According to r2SCAN meta-GGA, SrO₄ (strontium oxide) (space group C2/c) has a Sr–neighbour distance averaged over the 14 closest atoms of 2.795 Å.